Computed values

Pb$_2$ZrTiO$_6$ [P4mm, #99] by PBE+U => volume per atom 14.2 Å^3/atom